DFT results

RPBE on r2SCAN+rVV10 geometries gives a w-AlN(0001) capacitor (Rh(001) electrodes, shorted, V = 0) (8 cation planes thick, fcc Rh strained to fit the film, abrupt single-domain model) (remark: not checked against measurements) an out-of-plane electric field in the film (negative if it opposes the polarization) of -0.4 MV/cm.